DFT results

wurtzite AlN (space group P63mc, No. 186), Si_Al-Ge_Al pair, charge 0, atom: N with 3 Al at 1.87 to 1.88 Å and 1 Ge at 2.02 Å, 2.0 Å from the defect; r2SCAN meta-GGA; ground-state Bader charge of N -2.20 e; change in N Bader charge relative to the perfect crystal 0.21 e
β-Si3N4 (0001) surface without adsorbates, N atom (bonded to 2 C and Si, and to Si of the surface; one of 2 alike) of intact adsorbed SiMe2(NMe2)2, adsorption density 0.67 nm⁻²; r²SCAN on r²SCAN+rVV10 geometries (remark: the surface is metastable, as it has a lower form; at best metastable, as a reacted form is lower); Bader charge on N in the ground state -1.60 e; Bader charge on core-ionised N, counting the hole's positive charge -1.38 e; adsorbate Bader electron gain in the core-hole state (overstates charge transfer) 0.20